amorphous MgZrO3 on Ge by dielectric-dependent PBE0 (remark: a learned potential made the glass; this method failed its lab check) → calculated band-gap energy of the gate insulator 5.963 eV